Formula	Space group	Case	Functional	Remark	Result	observed
Ag2CuInS4 (100)	I-4	t_film = 11.2 Å	HSEsol	-	computed energy band gap 0.00 eV	-
InGaPSb	P3m1	substitutional tellurium impurity at the antimony site (Te_Sb), 1 out of 9	r2SCAN	-	unit cell dimension a 4.271 angstrom; unit-cell parameter c 6.977 angstrom; average distance from the impurity site to the 4 nearest atoms 2.796 angstrom; volume change per atom 1.242 %	-
Li2TlAsS4 (100)	I-42m	t_film = 13.2 Å	HSE12+SOC	doubtful: it includes the strain energy of another functional's geometry	surface energy γ 0.23 J m⁻²	-
V2Ru	-	(0001)-cut slab, slab thickness ca. 13 Å, Miller indices {111} referred to the underlying cubic lattice	PBEsol	-	unit cell dimension a 4.113 angstrom; avg. NN distance rNN 2.493 angstrom; thickness between the outermost atoms 11.99 angstrom	-
La3TiBi5	P6_3/mcm	-	r2SCAN	-	computed energy band gap 0.00 eV	-
In3AlO6 (11-20)	P-6m2	t_film = 3.4 Å	HSE06	-	surface energy γ 0.83 J m⁻²	-
Ge5Si3	Amm2	neutral Ge vacancy (site 1 of 4), 48-atom cell	r2SCAN	-	mean outward displacement of first-shell atoms from the defect site -0.235 angstrom; maximum host-atom displacement 0.393 angstrom	-
HfZrCGe	P-6m2	substitutional niobium impurity at the zirconium site (Nb_Zr), 1 out of 8	rVV10	-	N(E) within ~0.4 eV of EF 0.381 states/eV per atom	-
CaCuBi	P4/nmm	substitutional tin impurity at the bismuth site (Sn_Bi), 1 out of 8	PBEsol	-	N(E) within ~0.4 eV of EF 0.189 states/eV per atom	-
Sr2Ag4BiSb3	C222	As substituting for Sb (4-fold site), 1 in 9	PET-MAD-S 1.6 (machine-learned potential)	-	substitution energy E_sub 0.12 eV	-
MnSeO4	Cmcm	-	LDA	doubtful	electron band mass 0.94 mₑ	-
Fe2AlGe	P4/mmm	-	r2SCAN	-	unit cell dimension a 3.991 angstrom; unit-cell parameter c 2.855 angstrom	-
B2 TiRu	Pm-3m	substitutional nickel impurity at the ruthenium site (Ni_Ru), 1 out of 16	PBEsol	-	substitution energy E_sub 1.01 eV	-
W3B2	P4/mbm	neutral tungsten vacancy defect (Vac_W) (4-fold site), 30-atom simulation cell	r2SCAN	-	N(E) within ~0.4 eV of EF 0.380 states/eV per atom	-
GeSi3 (100)	P-4m2	H-capped slab of thickness 5.8 Å	HSEsol	-	computed Eg^dir 2.098 eV	-
Pt5Ge (110)	C2/m	t_film = 4.5 Å	BEEF-vdW	-	work function Φ 5.61 eV	-
MgB (11-20)	R-3m	t_film = 6.2 Å	HSE06	doubtful: it includes the strain energy of another functional's geometry	surface energy γ 1.71 J m⁻²	-
Pt2S3Se	P2_1/m	ultrathin sheet, 2L	HSE06+D3	-	computed Eg^dir 1.929 eV	-
SnTe2 (0001)	P-3m1	t_film = 22.8 Å	HISS	-	computed energy band gap 0.00 eV	-
IrAlF6	R-3	neutral fluorine vacancy defect (Vac_F), 32-site supercell, all Δμ = 0 relative to the elemental phases	r2SCAN	-	ΔEf 4.94 eV	-
SrZnSbF	P4/nmm	neutral fluorine vacancy defect (Vac_F), 32-site supercell, all Δμ = 0 relative to the elemental phases	HSE06	doubtful: it includes the strain energy of another functional's geometry	ΔEf 6.43 eV	-
monoclinic HfO2	P2_1/c	-	HSE06	-	computed widest band gap in the vicinity of the Fermi level 5.719 eV; computed HOMO-LUMO gap 5.719 eV	band gap 5.7 eV (monoclinic)
Y4P3Se	I4/mmm	-	r2SCAN	-	N(E) within ~0.4 eV of EF 0.220 states/eV per atom	-
PdCoGe	P-62m	-	HSE06	not the ground state	N(E) within ~0.4 eV of EF 0.311 states/eV per atom; spin polarisation near the Fermi level 4.15 %; highest spin moment of any atom 1.990 μ_B	-
CsLiMnTe2	I-4m2	Ga substituting for Mn, 1 in 5	PBEsol	not the ground state	total magnetization of the cell 19 μ_B; highest spin moment of any atom 4.225 μ_B	-
Na2MgCoF6	R3	-	CAM-B3LYP	-	B0 81 GPa	-
Zr2Zn3	Fdd2	-	v2-sregTM	-	N(E) within ~0.2 eV of EF 0.946 states/eV per atom	-
MgRuO4 (001)	P2/c	t_film = 12.6 Å	BEEF-vdW	doubtful: it includes the strain energy of another functional's geometry	surface energy γ 0.98 J m⁻²	-
Mg6Ir2Ag (10-10)	P-3m1	t_film = 7.9 Å	HSE12s	-	work function Φ 3.82 eV	-
Bi2O2Se	I4/mmm	Ru substituting for Bi, 10% Ru	r2SCAN	-	unit cell dimension a 3.878 angstrom; unit-cell parameter c 12.47 angstrom; average distance from the impurity site to the 4 nearest atoms 2.607 angstrom; volume change per atom 0.712 %	-
Hf2Nb2Ti3C7	R-3m	substitutional boron impurity at the carbon site (B_C) (next to 3 Hf and 3 Nb), B doping level: 14.3%	r²SCAN+SOC	-	N(E) within ~0.4 eV of EF 0.216 states/eV per atom	-
Na6OTe2	P-3m1	-	MACE-MPA-0 (machine-learned potential)	-	lowest Γ-point phonon frequency excluding acoustic modes (imaginary reported as negative) 36.40 cm-1	-